Computed values

Formula  Space group  Case  Method  Result
monoclinic BaN3Cl  P2_1/m  (001) slab, N-terminated, with 2 N beneath  r2SCAN  outward displacement of the outermost N atoms relative to the slab centre -0.08 Å
orthorhombic SnSrBa  Pnma  (001) slab, Ba-terminated, with Sn beneath  r2SCAN  outward displacement of the outermost Ba atoms relative to the slab centre -0.08 Å
rhombohedral BaPb2C2O6F2  R-3m  (01-12) slab, F-terminated, with PbO and C beneath  r²SCAN+rVV10  outward displacement of the outermost F atoms relative to the slab centre -0.53 Å
ErPS  Pnma  (101) surface, ending in Er over Er and S  r2SCAN  outward displacement of the outermost Er atoms relative to the slab centre -0.35 Å
NiAs-type nickel bismuthide  P6_3/mmc  (20-21) slab, terminated by half a layer of Ni, with Bi beneath  r2SCAN  outward displacement of the outermost Ni atoms relative to the slab centre -2.60 Å
trigonal In2Au3  P-3m1  (10-11) slab, Au-terminated, with AuIn2 beneath  r2SCAN  outward displacement of the outermost Au atoms relative to the slab centre -0.35 Å
tetragonal TiAlN2  P4/mmm  (100) slab, terminated by half a layer of TiN, with AlN beneath  r2SCAN  outward displacement of the outermost Ti atoms relative to the slab centre -0.21 Å; outward displacement of the outermost N atoms relative to the slab centre -0.14 Å
B2 ruthenium monosilicide  -  (110) slab, RuSi-terminated, with RuSi beneath  r2SCAN  outward displacement of the outermost Si atoms relative to the slab centre 0.04 Å; outward displacement of the outermost Ru atoms relative to the slab centre -0.10 Å
tetragonal Ni2HfSi2  I4/mmm  (103) slab, Ni-terminated, with Si beneath  r2SCAN  outward displacement of the outermost Ni atoms relative to the slab centre -0.28 Å
monoclinic dilithium naphthalenedicarboxylate  P2_1/c  (111) slab, terminated by O (out of HC3O), with 2 H, HC3 (out of HC3O) and H beneath  r²SCAN+rVV10  outward displacement of the outermost O atoms relative to the slab centre -0.54 Å
orthorhombic ditantalum silicide  Pnma  (210) slab, Si-terminated, with Ta beneath  r2SCAN  outward displacement of the outermost Si atoms relative to the slab centre 0.06 Å
Mg3PdAu2Ga3  P-62m  (10-10) surface, ending in Mg over Au  r2SCAN  outward displacement of the outermost Mg atoms relative to the slab centre -0.02 Å
NiAs-type PtSn  P63/mmc  (10-11) surface, ending in half a plane of Pt over Sn  r2SCAN  outward displacement of the outermost Pt atoms relative to the slab centre -0.45 Å
monoclinic IrSr3Ba  P2_1  (001) slab, BaSr-terminated, with Ir beneath  r²SCAN+rVV10  outward displacement of the outermost Sr atoms relative to the slab centre 0.00 Å; outward displacement of the outermost Ba atoms relative to the slab centre 0.10 Å
monoclinic dibarium trisilicate  P2_1/c  (102) slab, Ba-terminated, with O and O beneath  r2SCAN  outward displacement of the outermost Ba atoms relative to the slab centre -0.45 Å
Ag2MnCr2Se6  C2/m  (13-1) surface, ending in AgSe3 over MnCr2  r2SCAN  outward displacement of the outermost Ag atoms relative to the slab centre -1.17 Å; outward displacement of the outermost Se atoms relative to the slab centre 0.35 Å